Ta2AlC (P63/mmc), interstitial N, under 1 bar of N2, if no compound forms / PBEsol on rescaled r²SCAN geometries (remark: not checked against measurements; beyond the dilute limit, so only a formal value) / common logarithm of the equilibrium N-to-host atom ratio in solid solution at 100 °C: 15.8 / common logarithm of the equilibrium N-to-host atom ratio in solid solution at 400 °C: 6.4 / common logarithm of the equilibrium N-to-host atom ratio in solid solution at 800 °C: 2.2